First-principles data

When C₁₄H₁₃IN₂O₅ in Cc, monoclinic is calculated with r2SCAN+rVV10, the mean Bader charge (C) is 0.44 e, the mean Bader charge (H) is 0.07 e, the mean Bader charge (O) is -1.18 e, the mean Bader charge (N) is -0.77 e and the mean Bader charge (I) is 0.32 e.

We ran r2SCAN on Zr₂Hf₃Ge₃ in P6₃/mcm, hexagonal and found that its mean Bader charge (Hf) is 1.17 e, its mean Bader charge (Zr) is 1.09 e and its mean Bader charge (Ge) is -1.90 e.

When In₂AgSr in R3m, rhombohedral is calculated with r2SCAN, the mean Bader charge (Sr) is 1.38 e, the mean Bader charge (Ag) is -0.71 e and the mean Bader charge (In) is -0.34 e.

When bismuth indate (BiInO₃) in Pcca, orthorhombic is calculated with r2SCAN, the mean Bader charge (Bi) is 1.93 e, the mean Bader charge (In) is 1.90 e and the mean Bader charge (O) is -1.28 e.

When Zr2Ru4Ga3 in C2/m is calculated with r2SCAN, the mean Bader charge (Zr) is 1.59 e, the mean Bader charge (Ru) is -0.88 e and the mean Bader charge (Ga) is 0.12 e.

We ran r2SCAN on Ag₂CaGe in Cmc2₁, orthorhombic and found that its mean Bader charge (Ca) is 1.41 e, its mean Bader charge (Ag) is -0.41 e and its mean Bader charge (Ge) is -0.58 e.

When Co₃SrSi₇ in R3̄c, rhombohedral is calculated with r2SCAN, the mean Bader charge (Sr) is 1.23 e, the mean Bader charge (Co) is -0.60 e and the mean Bader charge (Si) is 0.08 e.

We ran r2SCAN on Nb₃TaZr in Cmcm, orthorhombic and found that its mean Bader charge (Zr) is 0.73 e, its mean Bader charge (Ta) is -0.12 e and its mean Bader charge (Nb) is -0.20 e.

When PtFe₅ in Cmmm, orthorhombic is calculated with r2SCAN, the mean Bader charge (Fe) is 0.22 e and the mean Bader charge (Pt) is -1.11 e.

When RhCo₂Sr₃O₉ in C2, monoclinic is calculated with r2SCAN+U, the mean Bader charge (Sr) is 1.64 e, the mean Bader charge (Co) is 1.73 e, the mean Bader charge (Rh) is 1.95 e and the mean Bader charge (O) is -1.15 e.

When AuPd₅P₂ in Immm, orthorhombic is calculated with r2SCAN, the mean Bader charge (Pd) is 0.02 e, the mean Bader charge (Au) is -0.26 e and the mean Bader charge (P) is 0.08 e.

We ran r2SCAN+U on CuMnO2 in C2/m and found that its mean Bader charge (Cu) is 0.62 e, its mean Bader charge (Mn) is 1.81 e and its mean Bader charge (O) is -1.21 e.

We ran r2SCAN+rVV10 on C₁₁H₁₂F₃NO₂ in P2₁, monoclinic and found that its mean Bader charge (C) is 0.32 e, its mean Bader charge (H) is 0.06 e, its mean Bader charge (O) is -0.86 e, its mean Bader charge (N) is -0.52 e and its mean Bader charge (F) is -0.67 e.

We ran r2SCAN+rVV10 on K2PbCdI6 in R3 and found that its mean Bader charge (K) is 0.85 e, its mean Bader charge (Pb) is 1.02 e, its mean Bader charge (Cd) is 0.92 e and its mean Bader charge (I) is -0.60 e.

We ran r2SCAN on Au₃Pt₂ in R3̄m, rhombohedral and found that its mean Bader charge (Pt) is -0.03 e and its mean Bader charge (Au) is 0.02 e.

When KCuMnSe2S in Cmcm is calculated with r2SCAN, the mean Bader charge (K) is 0.82 e, the mean Bader charge (Cu) is 0.50 e, the mean Bader charge (Mn) is 1.23 e, the mean Bader charge (Se) is -0.82 e and the mean Bader charge (S) is -0.90 e.

When ZnIr₃Ca₂Si₄ in P4̄m2, tetragonal is calculated with r2SCAN, the mean Bader charge (Ca) is 1.41 e, the mean Bader charge (Ir) is -2.06 e, the mean Bader charge (Zn) is 0.20 e and the mean Bader charge (Si) is 0.79 e.

We ran r2SCAN on Zn₆IrNiSr₂ in R3̄m, rhombohedral and found that its mean Bader charge (Sr) is 1.41 e, its mean Bader charge (Ni) is -0.72 e, its mean Bader charge (Ir) is -1.52 e and its mean Bader charge (Zn) is -0.10 e.

When TlKGeO₄ in P2₁/m, monoclinic is calculated with r2SCAN, the mean Bader charge (K) is 0.88 e, the mean Bader charge (Tl) is 1.61 e, the mean Bader charge (Ge) is 2.36 e and the mean Bader charge (O) is -1.21 e.

When Hf2ZrNi4As4 in Pm is calculated with r2SCAN, the mean Bader charge (Hf) is 1.67 e, the mean Bader charge (Zr) is 1.56 e, the mean Bader charge (Ni) is -0.21 e and the mean Bader charge (As) is -1.01 e.

We ran r2SCAN on Pt₉V₂Mg in P4/mmm, tetragonal and found that its mean Bader charge (Mg) is 1.65 e, its mean Bader charge (V) is 1.43 e and its mean Bader charge (Pt) is -0.50 e.

When C₁₆H₁₂O₅Zn in P2/c, monoclinic is calculated with r2SCAN+rVV10, the mean Bader charge (Zn) is 1.44 e, the mean Bader charge (H) is 0.16 e, the mean Bader charge (C) is 0.19 e and the mean Bader charge (O) is -1.27 e.

We ran r2SCAN on GaIn₃Pt₂Sc₂ in Cm, monoclinic and found that its mean Bader charge (Sc) is 1.59 e, its mean Bader charge (Pt) is -1.76 e, its mean Bader charge (In) is 0.07 e and its mean Bader charge (Ga) is 0.11 e.

When Sn₂NdLi in Cmcm, orthorhombic is calculated with r2SCAN, the mean Bader charge (Li) is 0.82 e, the mean Bader charge (Nd) is 1.43 e and the mean Bader charge (Sn) is -1.13 e.

When Au₄Ag₂Pd₅ in P1̄, triclinic is calculated with r2SCAN, the mean Bader charge (Pd) is 0.02 e, the mean Bader charge (Ag) is 0.23 e and the mean Bader charge (Au) is -0.14 e.

We ran r2SCAN on Mo6Ni3IrN2 in P21 and found that its mean Bader charge (Mo) is 0.87 e, its mean Bader charge (Ni) is -0.35 e, its mean Bader charge (Ir) is -1.14 e and its mean Bader charge (N) is -1.52 e.

When Al₄CoSc₂Si₂ in I4/mmm, tetragonal is calculated with r2SCAN, the mean Bader charge (Sc) is 1.48 e, the mean Bader charge (Co) is -4.72 e, the mean Bader charge (Al) is 1.63 e and the mean Bader charge (Si) is -2.38 e.

We ran r2SCAN on Zn₄Ti₃Sc in P4/mmm, tetragonal and found that its mean Bader charge (Sc) is 1.42 e, its mean Bader charge (Ti) is 1.05 e and its mean Bader charge (Zn) is -1.14 e.

We ran r2SCAN+rVV10 on C₁₃H₁₈O₆ in C2, monoclinic and found that its mean Bader charge (C) is 0.46 e, its mean Bader charge (H) is 0.06 e and its mean Bader charge (O) is -1.17 e.

When InCuRhNi in F4̄3m, cubic is calculated with r2SCAN, the mean Bader charge (Ni) is -0.10 e, the mean Bader charge (Rh) is -0.60 e, the mean Bader charge (Cu) is 0.09 e and the mean Bader charge (In) is 0.61 e.

We ran r2SCAN+rVV10 on C₈H₉BrN₂O in P2₁, monoclinic and found that its mean Bader charge (C) is 0.16 e, its mean Bader charge (H) is 0.20 e, its mean Bader charge (O) is -1.28 e, its mean Bader charge (N) is -0.85 e and its mean Bader charge (Br) is -0.10 e.

When NiFr₂O₂ in I4/mmm, tetragonal is calculated with r2SCAN+U+rVV10, the mean Bader charge (Fr) is 0.83 e, the mean Bader charge (Ni) is 0.74 e and the mean Bader charge (O) is -1.20 e.